Calculated properties

| Crystal | System | Functional | Remark | Ionization potential (IP) [eV] |
|---|---|---|---|---|
| BSe (boron monoselenide) | 2D form, double layer, 180° relative rotation, Se facing a hollow of the other layer | r2SCAN+rVV10 | - | 5.66 |
| Po<sub>3</sub>Bi<sub>2</sub> | 2D form, two stacked monolayers, same orientation, polonium above deeper-lying polonium | TM | - | 4.66 |
| ordered In<sub>0.5</sub>Ga<sub>0.5</sub>Se | 2D form | r2SCAN+D3(BJ) | doubtful | 6.06 |
| Te<sub>2</sub>As<sub>2</sub>S | 2D form, parallel bilayer, Te-on-S stacking | sX-LDA | - | 5.25 |
| PbAt<sub>2</sub> | 2D form, parallel bilayer, At-on-Pb stacking | LDA | - | 6.02 |
| GaAlSeS | sheet, two layers, parallel, Se over S | rVV10 | doubtful | 5.18 |
| VSe<sub>2</sub>H | 2D form, double layer, interlayer rotation 180°, Se at the H top site | HISS | - | 6.11 |
| CaMgSbI | 2D form, parallel bilayer, I-on-Ca stacking | HSEsol | - | 5.63 |
| Sc2Se3 | sheet, two layers, parallel, Se over a deeper Se | r²SCAN | - | 6.65 |
| PbSnSe2 | sheet | LDA | doubtful | 5.90 |
| Po<sub>2</sub>Bi<sub>2</sub>S | 2D form, bilayer, one layer rotated by 180°, Po directly above Po | HSE12 | - | 5.19 |
| Te<sub>2</sub>Se | 2D form | r2SCAN+D3(BJ) | doubtful | 5.84 |